Calculated properties

1. amorphous indium gallium zinc oxide with an atomic ratio of In:Ga:Zn = 1:3:2, Ga atom (bonded to 4 O at 1.84 to 1.86 Å), defect-free, melt-quenched sample 2: r²SCAN (remark: such values missed their lab check; a learned potential made the glass) ⁷¹Ga NMR quadrupolar coupling parameter C_Q 13.6 MHz, electric-field-gradient (EFG) asymmetry η 0.43
2. amorphous In-Ga mixed oxide with a molar In-to-Ga ratio of 3:1, Ga atom (bonded to 4 O; 3.66 Å from the defect) at interstitial H (charge -1; as a hydroxyl; nearest metals In at 2.6 Å, In at 2.6 Å, In at 3.2 Å, Ga at 3.2 Å and In at 3.3 Å): r²SCAN (remark: such values missed their lab check; a learned potential made the glass; it may ionize in a larger cell; metals trap two of the electrons, and in HSE06 such forms are almost never as stable as charge +1) ⁷¹Ga NMR quadrupolar coupling parameter C_Q -14.5 MHz, electric-field-gradient (EFG) asymmetry η 0.76
3. amorphous indium gallium zinc oxide with an atomic ratio of In:Ga:Zn = 1:4:1, Ga atom (bonded to 6 O; 3.69 Å from the defect) at an O vacancy (charge 0; the missing O was bonded to 3 Ga; nearest metals Ga at 1.5 Å, Ga at 1.7 Å, Ga at 2.3 Å, Ga at 3.1 Å and Zn at 3.1 Å): HSE06 on r2SCAN geometries (remark: such values missed their lab check; a learned potential made the glass) ⁷¹Ga NMR quadrupolar coupling parameter C_Q -5.6 MHz
4. low-density a-InGaZnO4 (ρ = 5.53 g/cm³), Ga atom (bonded to 4 O; 3.98 Å from the defect) at an O vacancy holding one H (charge +1; as H on metal; the missing O was bonded to 1 In, 1 Ga and 1 Zn; nearest metals Zn at 1.9 Å, In at 2.1 Å, Ga at 2.7 Å, Zn at 3.4 Å and Zn at 3.4 Å): LAK on r2SCAN geometries (remark: such values missed their lab check; a learned potential made the glass; includes a lasting rearrangement of the glass) ⁷¹Ga NMR quadrupolar coupling parameter C_Q 17.5 MHz
5. amorphous indium gallium zinc oxide with an atomic ratio of In:Ga:Zn = 4:2:3, Ga atom (bonded to 5 O; 3.64 Å from the defect) at interstitial H (charge -1; as a hydroxyl; nearest metals Zn at 2.5 Å, In at 2.7 Å, In at 2.7 Å, In at 2.9 Å and Ga at 3.1 Å): LAK on r2SCAN geometries (remark: such values missed their lab check; a learned potential made the glass; it may ionize in a larger cell; metals trap two of the electrons, and in HSE06 such forms are almost never as stable as charge +1; the sign means little, as η is near 1) ⁷¹Ga NMR quadrupolar coupling parameter C_Q -11.5 MHz
6. amorphous In-Ga-Zn oxide (In:Ga:Zn = 1:2:1), Ga atom (bonded to 5 O; to 6 O without the defect; 3.79 Å from the defect) at interstitial H (charge -1; as a hydroxyl; nearest metals Ga at 2.5 Å, Ga at 2.6 Å, Ga at 2.6 Å, Ga at 2.6 Å and In at 2.6 Å): r²SCAN (remark: such values missed their lab check; a learned potential made the glass; metals trap two of the electrons, and in HSE06 such forms are almost never as stable as charge +1) ⁷¹Ga NMR quadrupolar coupling parameter C_Q 16.4 MHz, electric-field-gradient (EFG) asymmetry η 0.65
7. amorphous Ga-Zn oxide (Ga:Zn = 5:1), Ga atom (bonded to 6 O; 3.84 Å from the defect) at an O vacancy (charge 0; the missing O was bonded to 3 Ga; nearest metals Ga at 1.6 Å, Ga at 1.6 Å, Ga at 2.3 Å, Ga at 3.3 Å and Ga at 3.7 Å): LAK on r2SCAN geometries (remark: such values missed their lab check; a learned potential made the glass) ⁷¹Ga NMR quadrupolar coupling parameter C_Q 10.5 MHz
8. amorphous indium gallium zinc oxide with an atomic ratio of In:Ga:Zn = 2:1:1, Ga atom (with a share of the trapped electrons; neighbours O at 1.84, 1.98 and 2.01 Å; nearest metal Zn at 2.45 Å; 1.68 Å from the defect) at an O vacancy (charge 0; the missing O was bonded to 1 In, 1 Ga and 1 Zn; nearest metals Zn at 1.5 Å, Ga at 1.7 Å, In at 2.1 Å, Ga at 2.9 Å and Zn at 3.5 Å): r²SCAN (remark: such values missed their lab check; a learned potential made the glass) ⁷¹Ga NMR quadrupolar coupling parameter C_Q -26.6 MHz, electric-field-gradient (EFG) asymmetry η 0.46
9. amorphous indium gallium zinc oxide with an atomic ratio of In:Ga:Zn = 2:1:2, Ga atom (bonded to 4 O; 3.43 Å from the defect) at an O vacancy holding one H (charge +1; as H on metal; the missing O was bonded to 3 In and 1 Ga; nearest metals Ga at 1.8 Å, In at 2.4 Å, In at 2.5 Å, In at 2.5 Å and Ga at 3.6 Å): LAK on r2SCAN geometries (remark: such values missed their lab check; a learned potential made the glass) ⁷¹Ga NMR quadrupolar coupling parameter C_Q 24.8 MHz
10. amorphous indium gallium zinc oxide with an atomic ratio of In:Ga:Zn = 2:2:1, Ga atom (bonded to 4 O at 1.82 to 1.89 Å), defect-free, melt-quenched sample 3: LAK on r2SCAN geometries (remark: such values missed their lab check; a learned potential made the glass) ⁷¹Ga NMR quadrupolar coupling parameter C_Q 11.8 MHz
11. Ga2O3 with an amorphous structure, Ga atom (bonded to 5 O; to 4 O without the defect; 3.92 Å from the defect) at interstitial H (charge -1; as H on metal; nearest metals Ga at 1.6 Å, Ga at 1.9 Å, Ga at 2.8 Å, Ga at 2.9 Å and Ga at 2.9 Å): HSE06 on r2SCAN geometries (remark: such values missed their lab check; a learned potential made the glass; usually not the lowest form at this charge) ⁷¹Ga NMR quadrupolar coupling parameter C_Q -10.8 MHz
12. amorphous indium gallium zinc oxide with an atomic ratio of In:Ga:Zn = 1:1:2, Ga atom (bonded to 5 O; 3.22 Å from the defect) at interstitial H (charge -1; as H on metal; nearest metals Zn at 1.7 Å, Zn at 1.7 Å, Ga at 2.5 Å, Zn at 3.0 Å and Ga at 3.2 Å): r²SCAN (remark: such values missed their lab check; a learned potential made the glass; usually not the lowest form at this charge) ⁷¹Ga NMR quadrupolar coupling parameter C_Q -9.1 MHz, electric-field-gradient (EFG) asymmetry η 0.76